Computed values

## orthorhombic SnHgCu2S2Se2 (Fmm2, orthorhombic), Cl on the Se site, 25% Cl doping
r2SCAN results
theoretical gap between filled and empty levels: 0.000 eV

## orthorhombic Sn2In3Ca3 (Cmcm, orthorhombic), (010) surface, t_film = 11.6 Å
HSE06 results
theoretical band gap: 0.0 eV

## monoclinic CaB2S4 (Cc, monoclinic)
DD-RSH-CAM results
theoretical widest gap near the Fermi level: 4.370 eV
theoretical gap between filled and empty levels: 4.370 eV

## orthorhombic AlGa2NiRu2Ti3 (Amm2, orthorhombic)
AM05 results
density of states within about 0.4 eV of the Fermi level: 0.654 states/eV per atom

## triclinic Ag2Au10La (P-1, triclinic), neutral native La interstitial, vs. pure elements, 26 atoms/cell
HSE06 results
remark: doubtful: it includes the strain energy of another functional's geometry
formation energy: 1.6 eV

## tetragonal Ga2Rh2Y (P4/nmm, tetragonal)
BLYP results
remark: doubtful: it includes the strain energy of another functional's geometry
formation energy: -0.8 eV/atom

## orthorhombic Al2Ni3Y (Cmmm, orthorhombic)
r2SCAN results
density of states within about 0.4 eV of the Fermi level: 0.684 states/eV per atom

## hexagonal Cu4PtSr (P-6m2, hexagonal), Ca on the Sr site, 1/6 substitution
PBEsol results
lattice constant a: 5.164 Å
lattice constant c: 4.091 Å
mean distance from the doped site to its 18 nearest neighbours: 3.164 Å
change in volume per atom: -0.786 %

## monoclinic Ni3Pd3Co2 (Cm, monoclinic), Al on the Pd site (next to 4 Co, 5 Ni and 3 Pd), 1/9 substitution
HSE06 results
remark: doubtful: it includes the strain energy of another functional's geometry
substitution energy: -0.7 eV

## TmS (Fm-3m)
PBEsol results
remark: doubtful: the average over energy may be far from the value at the Fermi level itself, and can even change the other way
density of states within about 0.2 eV of the Fermi level: 4.340 states/eV per atom

## D019 InNi3, Zr on the In site, 1/6 substitution
HSE06 results
remark: doubtful
net spin moment of the cell: 8.297 μB

## tetragonal PtCuCaGe2 (I-4m2, tetragonal), (100) surface, t_film = 8.4 Å
r²SCAN+SOC results
remark: doubtful: it includes the strain energy of another functional's geometry
surface energy: 1.0 J/m2

## tetragonal Zn2WTi5 (I4/mmm, tetragonal), (100) surface, t_film = 9.0 Å
PBEsol results
work function: 4.4 eV

## orthorhombic Sr4Ba3O7 (Immm, orthorhombic), S on the O site (site 4 of 4), 1/14 substitution
AM05 results
remark: doubtful: it includes the strain energy of another functional's geometry
substitution energy: 2.0 eV

## RbAgGaF6 (C2), (100) surface, 11.5 Å film
OFR2 results
remark: doubtful: it includes the strain energy of another functional's geometry
surface energy: 0.3 J/m2

## trigonal Sn7Ti10 (P-31m, trigonal)
r2SCAN results
lattice constant a: 8.197 Å
lattice constant c: 5.580 Å

## monoclinic Zn5Pd6Fe (C2/m, monoclinic), (100) surface, t_film = 13.0 Å
PBEsol results
density of states within about 0.2 eV of the Fermi level: 0.439 states/eV per atom
spin polarisation near the Fermi level: -37.71 %
largest spin moment on one atom: 3.147 μB

## rhombohedral NiPt3 (R-3m, rhombohedral), (11-20) surface, t_film = 4.1 Å
r2SCAN results
net magnetic moment: 0.7 μB/atom

## tetragonal GaMn2Ge (I4mm, tetragonal)
HSE06 results
net magnetic moment: 1.8 μB/atom

## Heusler InNi2Sc
r2SCAN results
density of states within about 0.4 eV of the Fermi level: 0.650 states/eV per atom

## monoclinic V2Si2O7 (C2/m, monoclinic), Ga on the Si site, 1/6 substitution
HSE06 results
remark: doubtful
theoretical widest gap near the Fermi level: 1.424 eV

## monoclinic Al2Au8Y (C2/m, monoclinic), (110) surface, t_film = 12.1 Å
HSE06 results
density of states within about 0.2 eV of the Fermi level: 0.285 states/eV per atom

## FrCu3S2 (P-3m1), neutral S interstitial, 36-atom cell
r²SCAN+D3(BJ)-ATM results
theoretical widest gap near the Fermi level: 1.683 eV
theoretical gap between filled and empty levels: 0.065 eV

## NiCo2Ir, (11-20) film, ≈8-Å-thick layer
TM results
work function: 4.7 eV

## rhombohedral ordered In0.2Ga0.8P (R3m, rhombohedral), (11-20) surface, t_film = 3.9 Å
LDA results
remark: doubtful: it includes the strain energy of another functional's geometry
surface energy: 0.8 J/m2

## monoclinic ordered Ba0.5Sr1.5SnO4 (Cm, monoclinic)
PBEsol results
mean electron effective mass: 0.40 m_e

## AuPtCa4, (101) film, parent-cubic {111} orientation, with a thickness of about 12 Å
HSEsol+SOC results
density of states within about 0.2 eV of the Fermi level: 0.308 states/eV per atom

## Cs3Rb2AuBi2 (R-3m)
r2SCAN results
lattice constant a: 6.436 Å
lattice constant c: 30.38 Å
density: 5.414 g/cm³
mean distance to the nearest neighbour: 3.437 Å
shortest distance between two atoms: 2.756 Å

## Ru2Ir (P-3m1)
r2SCAN results
volume: 14 Å³/atom

## Mg2GaBiO6 (R3), neutral Bi vacancy, 40-atom cell, from the pure elements
rMS-RPBEl results
remark: doubtful: it includes the strain energy of another functional's geometry
formation energy: 7.9 eV

## trigonal PNO (P32, trigonal), C on the N site, 16.7% C doping
evGW0@r²SCAN results
theoretical widest gap near the Fermi level: 3.431 eV
theoretical gap between filled and empty levels: 2.835 eV

## rhombohedral MgCN2 (R-3m, rhombohedral), (11-20) surface, t_film = 6.5 Å
MGGAC results
ionization energy: 6.0 eV